DFT results

According to transition-state theory on ωB97M-V//r²SCAN+rVV10, the reaction O-[C5H13O2Si]* + HfCp2Me2 → O-Hf(C5H5)2Me* + [C5H13O2Si]Me (HfCp2Me2 = bis(cyclopentadienyl)dimethylhafnium) at a full inhibitor layer of trimethoxy(propyl)silane (bound by Si(nPr)(OMe)3 + H* → SiC5H13O2* + CH4O; 2.8 per nm²) on a-SiO2 with a surface OH coverage of 4.1 per nm² (10 Pa gas pressure, 1.45 nm² cell) (remark: not checked against measurements; from a constrained structure, not a true saddle; one patch of a glass that a learned potential made; the slab has a lower form; with estimated vibrations) has a Arrhenius activation energy of the reaction from the adsorbed state (250 °C) of 3.02 eV, a log10 of the rate constant of the reaction from the adsorbed state in s⁻¹ (250 °C) of -17.1 and a log10 of the reaction probability per collision (250 °C) of -29.2.